Simulation summary

We ran r2SCAN+U on FeCr2O4 (I41/amd) and found that its mean electron effective mass is 0.96 electron masses. We ran DFT (r2SCAN) on CsTmMo2O8 (P-3m1) and found that its mean electron effective mass is 1.60 electron masses. We ran DFT (r2SCAN) on orthorhombic Al2 O3 (No. 36) and found that its mean electron effective mass is 0.46 electron masses. We ran DFT (r2SCAN) on tetragonal Bi5 Nb4 Rh5 (No. 82) and found that its mean electron effective mass is 0.67 electron masses. When C30H39N3O7 (P1) is calculated with r2SCAN+rVV10, the mean electron effective mass is 13.00 electron masses. When tetragonal Ba1 In2 Nd2 O7 (No. 136) is calculated with DFT (r2SCAN), the mean electron effective mass is 0.38 electron masses. When monoclinic Cr1 N4 Y2 (No. 11) is calculated with DFT (r2SCAN), the mean electron effective mass is 1.60 electron masses. When Cs3HoNb2O8 (P-3m1) is calculated with DFT (r2SCAN), the mean electron effective mass is 1.10 electron masses.